DFT results

According to r²SCAN, SmRh6Ge4 (samarium rhodium germanide) (P-6m2) has a heat of formation of -0.79 eV/atom.
At the r²SCAN level, the Rb-Pd-Cd compound Rb2PdCd6 (C2/m) shows a heat of formation of -0.11 eV/atom.
According to r²SCAN, Rb2SnTeO6 (R3) has a heat of formation of -1.64 eV/atom.
According to r2SCAN+rVV10, LuInS2 (R-3m) has a heat of formation of -1.58 eV/atom.
At the r2SCAN+rVV10 level, TlCuRh2Se4 (thallium copper rhodium selenide) (R3m) shows a heat of formation of -0.40 eV/atom.
At the r2SCAN+rVV10 level, CsZr2P3 (cesium zirconium phosphide) (P-3m1) shows a heat of formation of -1.15 eV/atom.
At the r²SCAN level, HoNiSb2 (holmium nickel antimonide) (P4/nmm) shows a heat of formation of -0.73 eV/atom.
According to r2SCAN+rVV10, MgHF (Pmn21) has a heat of formation of -2.05 eV/atom.